Computed values

- ordered Ge0.25Si0.75C in Pmc2_1: G0W0 from r²SCAN complexity factor of the holes by G0W0 1.4, hole mass by G0W0, in the lightest direction 0.43 mₑ, hole mass by G0W0, in the heaviest direction 2.48 mₑ, assured complexity factor of the holes by G0W0 1.4, assured density-of-states mass of the holes by G0W0 1.08 mₑ
- SrIn2AsP in P2_1/m: G0W0 from r²SCAN complexity factor of the holes by G0W0 1.5, hole mass by G0W0, in the lightest direction 0.41 mₑ, hole mass by G0W0, in the heaviest direction 1.04 mₑ, assured complexity factor of the holes by G0W0 1.5, assured density-of-states mass of the holes by G0W0 0.86 mₑ
- 8H-SiC in P6_3mc: G0W0 from r²SCAN complexity factor of the holes by G0W0 1.8, hole mass by G0W0, in the lightest direction 1.14 mₑ, hole mass by G0W0, in the heaviest direction 1.40 mₑ, assured complexity factor of the holes by G0W0 1.8, assured density-of-states mass of the holes by G0W0 1.79 mₑ
- Ra2HfO4 in Pnma: G0W0 from r²SCAN complexity factor of the holes by G0W0 1.3, hole mass by G0W0, in the lightest direction 4.72 mₑ, hole mass by G0W0, in the heaviest direction 37.63 mₑ, assured complexity factor of the holes by G0W0 1.3, assured density-of-states mass of the holes by G0W0 7.70 mₑ
- ordered In0.75Al0.25P in P-43m: G0W0 from r²SCAN complexity factor of the holes by G0W0 2.6, hole mass by G0W0, in the lightest direction 0.69 mₑ, hole mass by G0W0, in the heaviest direction 0.69 mₑ, assured complexity factor of the holes by G0W0 2.6, assured density-of-states mass of the holes by G0W0 1.31 mₑ
- corundum (Al2O3): G0W0 from r²SCAN complexity factor of the holes by G0W0 1.4, hole mass by G0W0, in the lightest direction 2.15 mₑ, hole mass by G0W0, in the heaviest direction 4.99 mₑ, assured complexity factor of the holes by G0W0 1.4, assured density-of-states mass of the holes by G0W0 3.65 mₑ
- ZnB2S4 in I-4: G0W0 from r²SCAN complexity factor of the holes by G0W0 2.4, hole mass by G0W0, in the lightest direction 0.99 mₑ, hole mass by G0W0, in the heaviest direction 1.01 mₑ, assured complexity factor of the holes by G0W0 2.2, assured density-of-states mass of the holes by G0W0 1.62 mₑ
- BeGa2S4 in I-4: G0W0 from r²SCAN complexity factor of the holes by G0W0 1.9, hole mass by G0W0, in the lightest direction 0.81 mₑ, hole mass by G0W0, in the heaviest direction 1.11 mₑ, assured complexity factor of the holes by G0W0 1.9, assured density-of-states mass of the holes by G0W0 1.37 mₑ